r2SCAN+rVV10 predicts that rhombohedral CuBi3 intermetallic (R-3m) has a volume of 27.0 Å3/atom.

DFT-r2SCAN predicts that trigonal BeB2ON2 (P3m1) has a mass density of 3.35 g/cm³ and an atomization energy per atom of 6.56 eV/atom.

r2SCAN+rVV10 gives LaW2As5 (P21/m) a mass density of 8.54 g/cm³, an E_compound − E_competing phases of 186 meV atom⁻¹, an atomization energy per atom of 4.90 eV/atom and a D(E_F) of 0.34 per eV per atom.

DFT-r2SCAN gives Fe3CoB3 (Pnma) a volume of 8.4 Å3/atom.

DFT-r2SCAN predicts that triclinic Fe9Sn intermetallic (P-1) has a largest site-resolved magnetic moment of 2.84 μ_B, a magnetic polarization J of 2.18 T, an absolute spin polarisation at the Fermi level of 37 % and an energy of the lowest non-ferromagnetic order relative to the ferromagnetic state of 21 meV per magnetic atom.

DFT-r2SCAN gives hexagonal titanium chromium arsenide TiCrAs (P-62m) a largest site-resolved magnetic moment of 2.55 μ_B, a magnetic polarization J of 0.55 T, an absolute spin polarisation at the Fermi level of 51 % and an energy of the lowest non-ferromagnetic order relative to the ferromagnetic state of 90 meV per magnetic atom.

DFT-r2SCAN gives trigonal strontium sulfide Sr4S3 (P-3m1) a volume of 31.8 Å3/atom.

DFT-r2SCAN gives the (0001) facet of rhombohedral ZrTa4Mn5 intermetallic (R-3m) (NSP calculation) a surface formation energy of 3.02 J m⁻².

r2SCAN+rVV10 gives monoclinic magnesium zinc beryllium telluride MgZn2Be2Te5 (P21) a magnetic moment per atom of 0.00 Bohr magnetons per atom.

DFT-r2SCAN predicts that orthorhombic chromium silicide CrSi3 (Pmma) (remark: the magnetic order is undecided) has a magnetic moment per atom of 0.00 Bohr magnetons per atom.

DFT-r2SCAN gives LaW2N3 (P4/mmm) a mass density of 11.13 g/cm³, an E_compound − E_competing phases of 114 meV atom⁻¹, an atomization energy per atom of 6.61 eV/atom and a D(E_F) of 0.36 per eV per atom.

DFT-r2SCAN predicts that monoclinic HfMnZn2 intermetallic (P21) has a volume of 15.8 Å3/atom.

DFT-r2SCAN gives hexagonal titanium silicide Ti8Si (P6/mmm) a magnetic moment per atom of 0.00 Bohr magnetons per atom.

DFT-r2SCAN gives cubic FeGa4 intermetallic (Im-3m) a magnetic moment per atom of 0.37 Bohr magnetons per atom.

r2SCAN+rVV10 predicts that trigonal Hf2PNS (P-3m1) has a volume of 17.6 Å3/atom.

PBEsol+DMFT at 600 K with a fixed double counting gives trigonal TiFe2Ni4Zn2Al3 (P-3m1) (double counting: fixed, bands: pbesol, kelvin: 600) a minimum of the magnetic-ion character at the VBM and at the CBM (DMFT, 0 if gapless or if the gap is set by a wide band) of 0.00 %.